TaTi7Ru6Cu2 (Cm), close pair
functional: r2SCAN
shortest Ta···Ta pair distance d_min: 3.022 Å